Calculated properties

Task: estimate the DFT-r2SCAN result for monoclinic IrNbO6Sr2 (C2/m).
Answer: ΔE_f -2.6 eV per atom

Task: estimate the DFT-HSE06 result for Sr2TmGaSe5 (Cmc21) (remark: 4f levels left out).
Answer: theoretical minimum direct energy gap 2.11 eV

Q: What does DFT-r2SCAN give for tetragonal Hf2InRh (P4/mmm)?
A: The V/N is 19 Å3/atom.

Q: What does DFT-r2SCAN give for the (20-1) facet of thortveitite-type indium pyrosilicate?
A: The surface formation energy is 1.2 J m⁻².

Task: estimate the DFT-r2SCAN result for monoclinic GeSb3Th4 (P2/c).
Answer: ΔE_f -1.1 eV per atom

Q: What does r2SCAN+rVV10 give for rhombohedral CuNa3Se2 (R-3c)?
A: The V/N is 24 Å3/atom.

Q: What does DFT-HSE06 give for triclinic Cr7Cs24MoO28 (P1)?
A: The ΔE_f is -1.7 eV per atom.

Task: estimate the DFT-r2SCAN result for ScTiSn (P4/nmm).
Answer: V/N 22 Å3/atom

Task: estimate the DFT-r2SCAN result for the (11-23) facet of hexagonal N6Ta5 (P6_3/mcm).
Answer: surface formation energy 2.2 J m⁻²

Task: estimate the DFT-r2SCAN result for monoclinic Ba2MoO6Sr (P2_1/c).
Answer: V/N 16 Å3/atom

Task: estimate the RPBE result for the (111) facet of triclinic Ge4InSn2Te8 (P-1) (remark: on (111), O next to Ge, H to Te).
Answer: dissociative adsorption barrier of gas-phase H2O (RPBE) 0.85 eV, RPBE activation energy for H2O* dissociation 0.93 eV, E_TS for H2O dissociation in RPBE 0.846 eV and DFT-RPBE energy of side-by-side H2O dissociation products 0.82 eV

Task: estimate the r2SCAN+rVV10 result for the (210) facet of cubic Cd3HgS4 (P-43m).
Answer: surface formation energy 0.6 J m⁻²

Q: What does DFT-r2SCAN give for orthorhombic GeNb5 (Cmmm)?
A: The ΔE_f is -0.2 eV per atom.

Task: estimate the r2SCANh result for monoclinic Hg7PbS32Zn24 (Cm).
Answer: ΔE_f -0.8 eV per atom

Q: What does r2SCAN+rVV10 give for the (0001) surface of BaMg2Cl6 (P-31m) (atoms: as cut)?
A: The semilocal IP is 4.10 eV and the semilocal electron affinity χ = E_vac − E_C is -2.14 eV.

Q: What does DFT-r2SCAN give for Mn2VSi (Fm-3m)?
A: The ΔE_f is -0.4 eV per atom.

Q: What does DFT-r2SCAN give for the (001) facet of monoclinic Ge24SbSc4V23 (C2)?
A: The surface formation energy is 1.5 J m⁻².

Q: What does band alignment (HSE06, as a correction to r2SCAN+U+rVV10) give for the (100) facet of monoclinic Ca2Ni3O8 (C2/m) (remark: about 3.5 eV less on a face of like energy; a learned potential puts a cut that couldn't be used 0.40 J/m² lower)?
A: The HSE06 CBO vs. InP at the lowest-energy facet is 2.81 eV.

Q: What does DFT-r2SCAN give for orthorhombic Al2GeLa2 (Cmcm) (remark: the magnetic order is undecided)?
A: The largest site-resolved magnetic moment is 0.19 μ_B, the magnetisation μ_0M is 0.05 T, the absolute value of the spin polarization at E_F is 16 % and the magnetic energy difference ΔE = E_other − E_FM (lowest-energy other order) is 2 meV per magnetic atom.

Q: What does DFT (LDA) give for hexagonal ScZr3 (P6_3/mmc)?
A: The density is 6.09 g/cc, the ΔE vs. competing phases is 3 meV per atom and the total density of states (TDOS) at E_F is 0.72 per eV per atom.

Task: estimate the r2SCAN+rVV10 result for the (110) facet of monoclinic Cu3PSSe3 (Cm).
Answer: semilocal electron affinity χ = E_vac − E_C 4.22 eV and semilocal IP 4.65 eV

Q: What does DFT-r2SCAN give for tetragonal Fe2Ga3 (I4/mmm)?
A: The density is 7.88 g/cc, the E_coh per atom is 3.52 eV per atom and the total density of states (TDOS) at E_F is 0.489 per eV per atom.

Q: What does r2SCAN+rVV10 give for a neutral Se vacancy defect (Vac_Se) in orthorhombic CdMgSe2 (Pna2_1) (Se-rich conditions)?
A: The formation energy is 3.4 eV.

Q: What does DFT-r2SCAN give for CoNiSi4 (P4/mmm)?
A: The G is 88 GPa and the Young's modulus is 228 GPa.